Calculated properties

- α-quartz SiO2 (P3221), Al on Si's site, net spin 2 μB at charge +1 and 1 μB at charge 0: DD-r2SCAN (remark: such values missed their lab check) emission width at 0 K (electron capture at charge +1) 0.78 eV
- zinc-blende SiGe (F-43m), interstitial Fe, an ordered alloy, net spin 3 μB at charge +1 and 2 μB at charge 0: DD-r2SCAN (remark: such values missed their lab check) emission width at 0 K (electron capture at charge +1) 0.11 eV, emission width at 0 K (hole capture at charge 0) 0.11 eV
- wurtzite AlN, point defect Ge$_{N}$, total magnetic moment 2 μB for q = +3 and 3 μB for q = +2: r²SCAN (remark: one charge is never the lowest (negative U); a lower electronic state was found; such values missed their lab check) emission width at 0 K (electron capture at charge +3) 0.51 eV
- diamond (C), point defect Ni$_{C}$, total magnetic moment 3 μB for q = -1 and 2 μB for q = -2: r²SCAN (remark: such values missed their lab check) emission width at 0 K (hole capture at charge -2) 0.23 eV
- α-Al2O3 (R-3c), S on O's site, net spin 1 μB at charge +5 and 0 μB at charge +4: HSE06 (remark: it has rearranged away from the named sites; an unsure charge correction; such values missed their lab check) emission width at 0 K (electron capture at charge +5) 0.63 eV
- monoclinic HfO2 (P21/c), interstitial Co, net spin 1 μB at charge +2 and 2 μB at charge +1: HSE06 (remark: a lower electronic state was found; the host also self-traps holes; such values missed their lab check) emission width at 0 K (hole capture at charge +1) 0.60 eV
- 4H-SiC, P$_{Si}$-H$_{i}$ pair, h configuration on the Si sublattice, M(q = +1) = 1 μ_B, M(q = 0) = 0 μ_B, with the q = 0 state metastable: HISS (remark: one charge is never the lowest (negative U); such values missed their lab check) emission width at 0 K (electron capture at charge +1) 0.42 eV, emission width at 0 K (hole capture at charge 0) 0.48 eV
- Si$_2$N$_2$O (Cmc2$_1$, orthorhombic), point defect Zn$_{Si}$, overall spin moment 3 μB when the defect charge is +1, 2 μB when it is 0, metastable arrangement when it is 0: HSE06 (remark: the spin is unsure; such values missed their lab check) emission width at 0 K (electron capture at charge +1) 0.51 eV
- β-Si3N4 (P63/m), Pd on Si's site, net spin 3 μB at charge -1 and 2 μB at charge -2: HISS (remark: the spin is unsure; such values missed their lab check) emission width at 0 K (electron capture at charge -1) 0.49 eV, emission width at 0 K (hole capture at charge -2) 0.49 eV
- diamond cubic Si, point defect Cu$_{i}$, total magnetic moment 0 μB for q = +1 and 1 μB for q = 0: r²SCAN (remark: depends on the cell's size; such values missed their lab check) emission width at 0 K (electron capture at charge +1) 0.04 eV, emission width at 0 K (hole capture at charge 0) 0.04 eV
- hexagonal GaN, point defect Rh$_{i}$, total magnetic moment 1 μB for q = +2 and 2 μB for q = +1: HSE06 (remark: such values missed their lab check) emission width at 0 K (electron capture at charge +2) 0.43 eV, emission width at 0 K (hole capture at charge +1) 0.38 eV
- cubic InP (F$\bar{4}$3m, cubic), point defect Ga$_{P}$, total magnetic moment 3 μB for q = +1 and 2 μB for q = 0: DD-r2SCAN (remark: the same atoms are lower as another defect; the spin is unsure; such values missed their lab check) emission width at 0 K (electron capture at charge +1) 0.17 eV, emission width at 0 K (hole capture at charge 0) 0.15 eV